Pt3TeS3Se2 [Cm], neutral S_Pt center (next to 3 S, 1 Se and 2 Te), supercell size: 27 atoms by PBE+D3(BJ) (remark: doubtful: the average over energy may be far from the value at the Fermi level itself, and can even change the other way) -> mean density of states in a window of roughly ±0.4 eV centred on E_F 0.242 states/eV per atom
TlBiSe2 [R-3m] by HSE03 -> theoretical smallest direct gap 0.527 eV
MoMn [Cmmm], (010) surface, 8.5 Å film by PBE -> mean density of states in a window of roughly ±0.2 eV centred on E_F 1.078 states/eV per atom, spin polarization near E_F 22.59 %, highest spin moment of any atom 2.350 μ_B
Li4AlTaO6 [Amm2] by SevenNet-0 (machine-learned potential) -> bulk modulus 82 GPa
Ge3AsP2, 2D form by PBE (remark: doubtful) -> VBM depth below vacuum 5.50 eV
TaSi3C4 [P3m1], Nb_Ta center, site fraction 1/4 by PBE -> substitution energy E_sub 0.07 eV
rutile GeO2 [P42/mnm], (100) surface, 4.4 Å film by r²SCAN -> VBM depth below vacuum 9.01 eV
Ta3WO8 [C2/m] by PBEsol -> formation energy per atom -2.46 eV atom⁻¹
Al3PAs2 [Imm2], Te_As center, site fraction 1/10 by PBE -> unit-cell parameter a 4.011 angstrom, cell parameter along the b axis 12.06 angstrom, c 5.665 angstrom, average distance from the dopant site to its 4 nearest neighbors 2.711 angstrom, lattice volume change on a per-atom basis 1.178 %
Nb2TiC3 [P-3m1] by PBEsol -> mean density of states in a window of roughly ±0.4 eV centred on E_F 0.338 states/eV per atom
beta-Si3N4(0001) slab, 5.8 Å thin film by LDA -> VBM depth below vacuum 6.47 eV
Sn2S3Se, Ge_Sn center (next to 5 S and 1 Se) in a sheet, site fraction 1/12 by LDA -> conduction band minimum below the vacuum level 5.41 eV
NbFeSb half-Heusler(110) slab, 8.4 Å thin film by PBE (remark: doubtful) -> average nearest-neighbor distance 2.451 angstrom, z_max − z_min of the slab's atomic positions 6.720 angstrom, minimum distance between any two atoms 2.351 angstrom
PtAu(10-10) slab [R-3m], 6.6 Å thin film by PBE -> average nearest-neighbor distance 2.755 angstrom, z_max − z_min of the slab's atomic positions 5.111 angstrom, minimum distance between any two atoms 2.697 angstrom
Hg2SSe [P3m1] by PET-MAD-S 1.6 (machine-learned potential) -> bulk modulus 50 GPa
AuSb2 [Pa-3], As_Sb center, site fraction 1/16 by PBE -> unit-cell parameter a 6.749 angstrom, average distance from the dopant site to its 4 nearest neighbors 2.718 angstrom, lattice volume change on a per-atom basis -1.216 %
HfOs(110) slab [Pm-3m], 9.1 Å thin film by PBEsol -> mean density of states in a window of roughly ±0.2 eV centred on E_F 0.629 states/eV per atom
2H-SiGe(10-10) slab, 6.8-Å-thick slab passivated with hydrogen by PBE -> theoretical smallest direct gap 1.075 eV
Al5P4As [R3m], neutral V_P center (site 1 of 4), supercell size: 30 atoms by PBEsol+D3 (remark: doubtful) -> theoretical width of the largest electronic gap close to E_F 0.491 eV
AlInN2 [P-4m2] by LDA (remark: doubtful: it includes the strain energy of another functional's geometry) -> InN–AlN mixing energy (F-43m endmembers as reference) 49.77 meV per atom
WMo3(0001) slab [R-3m], 4.6 Å thin film by PBEsol -> mean density of states in a window of roughly ±0.2 eV centred on E_F 0.704 states/eV per atom
MgCu [P4mm], neutral Mg_Cu center (13-fold site), supercell size: 24 atoms by PBE -> mean density of states in a window of roughly ±0.4 eV centred on E_F 0.284 states/eV per atom
SnC [P6_3mc], neutral V_Sn center (site 1 of 2), supercell of 32 atoms, under carbon-rich conditions by PBEsol (remark: doubtful) -> formation energy E_f 7.74 eV
ZnSiN2(11-20) slab [P3m1], 9.1 Å thin film by PBE+D3 -> VBM depth below vacuum 5.11 eV